{"formula": "spinel Cr2ZnO4", "xc": "optB86b-vdW+U", "remark": "not the ground state", "magnetic moment per atom [μ_B/atom]": 0.9}
{"formula": "monoclinic CrTi2ZrC4", "sg": "No. 12", "case": "(001) in-plane biaxial strain of +1%, no out-of-plane cell relaxation", "xc": "DFT-PBEsol", "magnetic moment per atom [μ_B/atom]": 0.2}
{"formula": "spinel V2MgO4", "sg": "No. 227", "xc": "DFT-PBEsol", "remark": "not the ground state", "magnetic moment per atom [μ_B/atom]": 0.5}
{"formula": "hexagonal CuCo", "sg": "No. 187", "case": "ε_biax = -1.6% in the (11-20) plane", "xc": "DFT (LDA)", "magnetic moment per atom [μ_B/atom]": 0.7}
{"formula": "TiMnO3-II", "case": "ε_biax = +1.5% in the (0001) plane", "xc": "DFT-PBE", "magnetic moment per atom [μ_B/atom]": 0.0}
{"formula": "cubic Al2CoO4", "sg": "No. 227", "case": "ε_biax = +3.6% in the (001) plane", "xc": "DFT-PBE", "magnetic moment per atom [μ_B/atom]": 0.0}
{"formula": "trigonal Mn2TiLi6F18", "sg": "No. 164", "xc": "DFT-r2SCAN", "magnetic moment per atom [μ_B/atom]": 0.2}
{"formula": "Fe2RuZn", "sg": "Fm-3m", "xc": "DFT-PBEsol", "magnetic moment per atom [μ_B/atom]": 1.5}
{"formula": "monoclinic Pd5Co2Fe", "sg": "No. 6", "xc": "DFT-r2SCAN", "magnetic moment per atom [μ_B/atom]": 1.1}
{"formula": "tetragonal Fe2Sr3O5Cl2", "sg": "No. 139", "case": "constrained to the Sr3Fe2O5Br2 lattice", "xc": "DFT-PBE", "magnetic moment per atom [μ_B/atom]": 0.7}
{"formula": "cubic CoMoSi", "sg": "No. 216", "case": "ε_biax = -2% in the (001) plane", "xc": "DFT-PBE", "magnetic moment per atom [μ_B/atom]": 0.2}
{"formula": "tetragonal CoRb3F6", "sg": "No. 139", "xc": "DFT-PBE", "magnetic moment per atom [μ_B/atom]": 0.4}
{"formula": "rhombohedral PdFe3Li3O8", "sg": "No. 166", "xc": "DFT (LDA)", "magnetic moment per atom [μ_B/atom]": 0.9}
{"formula": "tetragonal MnCuK2F6", "sg": "No. 99", "xc": "PBE+U", "magnetic moment per atom [μ_B/atom]": 0.0}
{"formula": "tetragonal NiRu5Ta2Ti2", "sg": "No. 99", "xc": "DFT-PBEsol", "magnetic moment per atom [μ_B/atom]": 0.1}
{"formula": "hexagonal Ni5Lu", "sg": "No. 191", "xc": "DFT-PBE", "magnetic moment per atom [μ_B/atom]": 0.2}
{"formula": "VZrSe4", "case": "sheet, +1.2% biaxial strain in its plane", "xc": "DFT-HSE06", "magnetic moment per atom [μ_B/atom]": 0.2}
{"formula": "cubic Co", "sg": "No. 225", "xc": "DFT-r2SCAN", "magnetic moment per atom [μ_B/atom]": 1.9, "measured": "saturation moment per atom 1.7 μB (fcc, bulk phase value)"}
{"formula": "orthorhombic MnS", "sg": "No. 36", "case": "+1.5% strain along [100], no Poisson relaxation", "xc": "DFT (LDA)", "magnetic moment per atom [μ_B/atom]": 0.0}
{"formula": "rhombohedral FeCo", "sg": "No. 166", "xc": "DFT-PBEsol", "magnetic moment per atom [μ_B/atom]": 2.0, "measured": "FeCo (ordered CsCl type, Pm-3m): saturation moment per atom 2.5 μB (298 K, atomically ordered, approximate value)"}
{"formula": "BaVI6O18", "sg": "P1", "xc": "DFT-r2SCAN", "magnetic moment per atom [μ_B/atom]": 0.0}
{"formula": "monoclinic Cu3Mn2", "sg": "No. 12", "case": "ε_biax = +1% in the (001) plane", "xc": "DFT (LDA)", "magnetic moment per atom [μ_B/atom]": 1.2}
{"formula": "orthorhombic NiFeB2", "sg": "No. 74", "xc": "DFT (LDA)", "magnetic moment per atom [μ_B/atom]": 0.2}
{"formula": "cubic CoRh", "sg": "No. 221", "xc": "PW91", "remark": "not the ground state", "magnetic moment per atom [μ_B/atom]": 1.4}
{"formula": "tetragonal NbFeSr2O6", "sg": "No. 123", "case": "constrained to the Sr2AlNbO6 lattice", "xc": "DFT-PBE", "magnetic moment per atom [μ_B/atom]": 0.3}
{"formula": "NiAg", "sg": "R-3m", "xc": "DFT-r2SCAN", "magnetic moment per atom [μ_B/atom]": 0.3}
{"formula": "hexagonal VWSe4", "sg": "No. 187", "xc": "LAK", "magnetic moment per atom [μ_B/atom]": 0.2}
{"formula": "tetragonal CaSm", "sg": "No. 123", "xc": "DFT-PBEsol", "magnetic moment per atom [μ_B/atom]": 3.4}
{"formula": "Nb2MnSi6", "sg": "C222", "case": "+3% biaxial strain in the (001) plane", "xc": "DFT-PBEsol", "magnetic moment per atom [μ_B/atom]": 0.1}
{"formula": "Rb2Fe2Si2O7", "sg": "P-31m", "xc": "DFT-r2SCAN", "magnetic moment per atom [μ_B/atom]": 0.6}
{"formula": "orthorhombic Mn2PbSeTe2", "sg": "No. 44", "xc": "DFT-r2SCAN", "magnetic moment per atom [μ_B/atom]": 1.7}
{"formula": "rhombohedral CrHfC2", "sg": "No. 166", "xc": "DFT-PBE", "magnetic moment per atom [μ_B/atom]": 0.4}